DFT-r2SCAN gives tetragonal Al4 Ca2 Ge1 Pt3 (P-4m2) a Fermi-level DOS including spin-orbit effects of 0.40 per eV per atom.